Computed values

Crystal, System, Functional, Remark, "Shortest chlorine–hafnium distance, from the molecule to the surface [angstrom]", "Shortest molybdenum–oxygen distance, from the molecule to the surface [angstrom]", z-position of the precursor Mo relative to the top heavy atom of the undisturbed layer [angstrom], Total Bader charge of the adsorbed molecule [e]
unpassivated a-HfO2 slab without adsorbates, "MoCl5 adsorbed on a full inhibitor layer of aniline (bound by aniline → C6H6N* + H*; 1.7 per nm²), lateral cell area: 1.19 nm²", r2SCAN+rVV10, one patch of a glass that a learned potential made, 2.61, 1.80, -0.9, -0.47